Simulation summary

Mn2FeH2 (I4/mmm) / r2SCAN meta-GGA / volume: 9 Å³ per atom
Sr$_{2}$ICl$_{3}$ (Pn-3m) / r2SCAN, of the electrons alone / Δn: 0.000 / optical refractive index: 1.734
Sc$_{2}$ZrB$_{4}$H$_{2}$ (R-3m) / r2SCAN meta-GGA / E$_{form}$: -0.9 eV atom⁻¹
NaGeI3 (R3c) / r2SCAN+rVV10 / E$_{form}$: -0.7 eV atom⁻¹
PaSe (P-6m2) / r2SCAN meta-GGA / E$_{form}$: -1.2 eV atom⁻¹
Li$_{2}$PdH$_{2}$ (I4/mmm) / r2SCAN meta-GGA / E$_{form}$: -0.5 eV atom⁻¹
Be$_{4}$IBrF$_{6}$ (Cm) / DFT (PBE) / E$_{form}$: -2.6 eV atom⁻¹
La$_{3}$GaN (Imma) / r2SCAN meta-GGA / magnetic moment per atom: 0.0 μB/atom
LuMgIn$_{2}$ (P4/mmm) / phonons alone in r2SCAN, at 300 K / r2SCAN electron mean free path at room temperature: 20.2 nm
Ba$_{2}$TaO$_{3}$N (Immm) / HSE06 hybrid DFT / magnetic moment per atom: 0.0 μB/atom
BaHgTeS (Cmc21) / r2SCAN with independent particles and vdW-DF-cx's gap, at long wavelengths / independent-particle birefringence Δn in the long-wavelength limit: 0.393 / static refractive index in the independent-particle approximation: 3.08
BaP8 (P-1) / r2SCAN meta-GGA / volume: 23 Å³ per atom
K$_{2}$S (potassium sulphide) (Pnma) / r2SCAN+rVV10 with independent particles and HSE06's gap, where absorption reaches 1 per μm / optical absorption edge taken at α = 1 μm⁻¹: 3.54 eV
RbTlSb$_{2}$Te$_{4}$ (C2) / r2SCAN+rVV10 / magnetic moment per atom: 0.0 μB/atom
TaMo$_{2}$ (I4/mmm) / r2SCAN meta-GGA / computed energy gap: 0.0 eV
Bi$_{2}$WO$_{6}$ (BWO) (Fmm2) / the Bethe-Salpeter equation (on r2SCAN's bands) / S$_{1}$ exciton binding energy (BSE): 0.362 eV / E(S$_{1}$) − E(T$_{1}$): 7.8 meV
CsK2 (P63/mmc) / r2SCAN meta-GGA / volume: 91 Å³ per atom
monoclinic gallium(II) telluride (C2/m) / r2SCAN+rVV10 / ε(0): 11 [measured: static permittivity = 10.6 (in the basal plane)]
Th$_{6}$Pd$_{5}$Au$_{3}$ (R3) / r2SCAN meta-GGA / density: 12.74 g cm⁻³ / decomposition energy ΔE$_{d}$ (compound minus competing phases): 5 meV per atom / cohesive energy per atom: 5.53 eV atom⁻¹ / total density of states (TDOS) at E$_{F}$: 0.74 per eV per atom
ZnHf(CN$_{2}$)$_{3}$ (P-6c2) / r2SCAN meta-GGA / density: 4.21 g cm⁻³ / decomposition energy ΔE$_{d}$ (compound minus competing phases): 92 meV per atom / cohesive energy per atom: 5.78 eV atom⁻¹
Cu$_{3}$MgS$_{8}$ (P2/m) / r2SCAN meta-GGA / volume: 17 Å³ per atom
LaGeB (I4$_{1}$md) / r2SCAN meta-GGA / E$_{form}$: -0.4 eV atom⁻¹
CaPt$_{3}$As (P4/nmm) / a learned potential, on a structure that the potential relaxed and DFT didn't / volume after relaxation with a machine-learning interatomic potential instead of DFT: 18.07 Å³ per atom / MLIP formation energy (MLIP-relaxed structure, no DFT relaxation): -0.686 eV atom⁻¹ / machine-learned force field energy above the hull of competing phases (MLFF-optimised geometry, not optimised by DFT): 25 meV per atom
Li2PtP (R3m), wavelength: 633, thickness: 10 / r2SCAN, for the best-conducting or the mean polarisation / lowest plasmon energy for the most conductive or the average polarisation: 18.12 eV / photon energy at which the imaginary part of the interband dielectric function reaches 1 (highest-conductivity polarization or polarization average): 0.79 eV
SrAu3Be (P4mm) / DFT (PBEsol) / logarithmic average phonon frequency ω$_{log}$: 6.0 meV / defect-free London length λ$_{L}$: 43 nm / superconducting coherence length in the clean limit: 1124 nm / relative width of the superconducting gap distribution on the Fermi surface: 123 % / λ$_{ep}$⟨(ħω)²⟩: 159 meV²
Pd$_{4}$Cu$_{3}$In (Im-3m) / r2SCAN meta-GGA / volume: 14 Å³ per atom
LiLuF$_{4}$ (LLF) (I4$_{1}$/a) / r2SCAN, of the electrons alone, at long wavelengths / optical refractive index: 1.510 / Δn: 0.028 [measured: refractive index = 1.494 (scheelite, at 632.8 nm, along c, 300 K)]
PrAg₂Cd (#225) / r2SCAN meta-GGA / volume: 23 Å³ per atom
Rb4Hg3Sn3F18 (P-3) / an independent-particle absorption spectrum (r2SCAN+rVV10, shifted to HSE06's gap) / birefringence at 589 nm: 0.496 / RI at 589 nm: 1.79 / computed optical absorption edge minus bandgap: 0.12 eV
CaBeSi (P-6m2) / r2SCAN+rVV10 / E$_{form}$: -0.4 eV atom⁻¹
Hg$_{2}$WTe$_{2}$O$_{8}$ (P-1) / HSE06 hybrid DFT / computed E$_{g}$^SOC: 3.98 eV / decomposition energy ΔE$_{d}$ (compound minus competing phases): 23 meV per atom
TlVO3 (R-3) / r2SCAN+rVV10 / density: 6.45 g cm⁻³ / decomposition energy ΔE$_{d}$ (compound minus competing phases): 43 meV per atom / cohesive energy per atom: 5.25 eV atom⁻¹ [measured: TlVO3 (Pbcm): density = 6.09 g/cm³ (290 K)]